DFT results

C$_5$H$_6$N$_4$O$_3$ (No. 14) | r2SCAN+rVV10 | average Bader volume of C 6.5 Å^3 | average Bader volume of H 3.8 Å^3 | average Bader volume of O 15.8 Å^3 | average Bader volume of N 12.6 Å^3
ZnAu$_2$Pd$_2$La (No. 65) | DFT-r2SCAN | number of 5d electrons per gold atom in filled states 9.6 | centroid of the occupied Au 5d PDOS (E$_F$ = 0) -5.09 eV | number of 3d electrons per zinc atom in filled states 10 | centroid of the occupied Zn 3d PDOS (E$_F$ = 0) -7.58 eV
CoNi$_3$F$_8$ (No. 21) | r2SCAN+U shifted to the HSE06 gap | refractive index along the a axis at 589 nm 1.51 | refractive index n along [010] at λ = 589 nm 1.53 | refractive index along the c axis at 589 nm 1.55
CoPd2Te2 (Ibam) | DFT-r2SCAN | ρλ along the worst axis 27.7 ×10⁻¹⁶ Ω m²
Re$_2$NiSr$_4$O$_{12}$ (No. 166) | r2SCAN+U | Re NQCC (absolute value) 178 MHz | highest Re NQR frequency 53.4 MHz
PtPdSr$_6$Ba$_2$ (No. 225) | DFT-r2SCAN | net spin moment with SOC 0.66 μB per formula unit
C$_{26}$H$_{26}$Cu$_2$N$_8$O$_8$ (No. 2) | r2SCAN+rVV10 | C45 -0.8 GPa | C46 -0.2 GPa | C56 -0.8 GPa
BaDy2NiO5 (Immm) | r2SCAN+U shifted to the HSE06 gap (remark: 4f levels left out) | E$_{onset}$ (direct absorption, α = 1/μm) 4.57 eV | calculated onset energy in excess of the band gap E$_g$ 0.94 eV | E$_{onset}$ (direct absorption, α = 10/μm) 5.06 eV | linear absorption coefficient (direct transitions, 589 nm) 0.00 per μm | maximum theoretical PV efficiency for a 0.5-micrometer-thick absorber (direct absorption only) 0.0 %
C$_7$H$_6$N$_4$O$_4$ (No. 2) | r2SCAN+rVV10 | formation energy from the elements -0.05 eV atom⁻¹
Pt$_5$Pd$_2$Sb (No. 55) | DFT-r2SCAN | average net Bader charge per Pd atom 0.05 e | average net Bader charge per Pt atom -0.22 e | average net Bader charge per Sb atom 0.99 e
RhCa$_2$ (No. 12) | DFT-r2SCAN | ε′(633 nm) -2.4 | imaginary permittivity ε″ at 633 nm 14
AlCa$_3$Sb$_3$ (No. 62) | r2SCAN+rVV10 | electron density-of-states effective mass 0.52 m_e | effective density of states for electrons at T = 300 K 9.5e+18 cm^-3 | energy difference between the first and second conduction bands 0.08 eV | effective mass of a hole (m*$_h$) 0.44 m_e | density-of-states mass m$_d$* for holes 0.73 m_e | hole effective density of states (Nv) at 300 K 1.6e+19 cm^-3
CrPbNaCl$_6$ (No. 163) | r2SCAN+U+rVV10 | average Bader volume of Na 9.7 Å^3 | average Bader volume of Pb 24.5 Å^3 | average Bader volume of Cr 9.2 Å^3 | average Bader volume of Cl 30.6 Å^3
Rh$_5$WTi$_6$ (No. 65) | DFT-r2SCAN | V$_{zz}$(W) 0.70 ×10²¹ V/m² | EFG asymmetry parameter η at the W site 0.61
CuZrP (No. 129) | DFT-r2SCAN | number of 4d electrons per zirconium atom in filled states 3.3 | centroid of the occupied Zr 4d PDOS (E$_F$ = 0) -3.05 eV | number of 3d electrons per copper atom in filled states 9.6 | centroid of the occupied Cu 3d PDOS (E$_F$ = 0) -4.33 eV | number of 3p electrons per phosphorus atom in filled states 3.9 | centroid of the occupied P 3p PDOS (E$_F$ = 0) -5.17 eV
Zn$_3$Mg$_3$La$_2$Ge$_3$ (No. 189) | DFT-r2SCAN | absorptive part of the interband relative permittivity at 0.5 eV 5.7 | absorptive part of the interband relative permittivity at 0.75 eV 7.5 | absorptive part of the interband relative permittivity at 1 eV 15 | absorptive part of the interband relative permittivity at 1.25 eV 20 | absorptive part of the interband relative permittivity at 1.5 eV 25 | absorptive part of the interband relative permittivity at 2 eV 34